- GaAlAsSb(11-20) surface (R3m, no. 160), t_film = 6.3 Å: HSE06@PBE electron affinity 4.57 eV